1. monoclinic Mg2Cd2ZnS5 (space group Cm): DFT-r2SCAN hole mass (harmonic mean over directions) 0.563 m_e, highest zone-centre vibration of the computed cell 360.1 cm⁻¹
2. tetragonal AgCuZnSiTe4 (space group I-4): DFT-r2SCAN hole mass (harmonic mean over directions) 0.180 m_e